First-principles data

With transition-state theory on HSE06-D3(BJ)//r²SCAN+rVV10, we obtain for the reaction BuSH → SBu* + H* (by S-H scission; BuSH = butanethiol) on hydroxylated m-HfO2(-111) (2.3 terminal OH/nm², 2.3 bridging OH/nm²) (lateral cell area 1.31 nm², under 10 Pa of gas) (remark: r2SCAN+rVV10 missed its lab check on sticking probabilities; with estimated vibrations) a base-10 logarithm of the unimolecular rate constant from the adsorbed state in s⁻¹ at 250 °C of 12.2.
Calculations on the reaction Si(OH)(OtBu)3 → C12H27O4Si* + H* (by O-H scission; Si(OH)(OtBu)3 = tris(tert-butoxy)(hydroxy)silane) at a full inhibitor layer of (dimethylamino)trimethylsilane (bound by SiMe3(NMe2) + H* → SiC3H9* + C2H7N; 2.8 per nm²), less one molecule per cell, on non-crystalline SiO2 with 4.1 surface OH groups per square nanometer (lateral cell area 1.45 nm², under 10 Pa of gas) with transition-state theory on rev-vdW-DF2//r²SCAN+rVV10 (remark: not checked against measurements; one patch of a glass that a learned potential made; the slab has a lower form; with estimated vibrations) yield a base-10 logarithm of the unimolecular rate constant from the adsorbed state in s⁻¹ at 250 °C of -4.5.